DFT results

rev-vdW-DF2 on r2SCAN+rVV10 geometries run on amorphous MgAl2O4, reaction Mg-O + HF → Mg-F + H-O of one molecule with one Mg-O bond, at one 2.12 Å bond picked for a low product, with the attacked Mg bonded to 5 O, and the leaving O to 1 Al and 3 Mg at angles of 83°, 88° and 128° to the bond (remark: the same calculation in r2SCAN+rVV10 missed its lab check on reaction energies; a learned potential made the glass; other bonds change too; the search is unsure in glasses with a metal; the molecule falls apart with no barrier; the attacked bond doesn't fully break; includes a lasting rearrangement of the glass) finished: ΔE_rxn (vs. free molecule + empty glass, negative = favourable) = -1.65 eV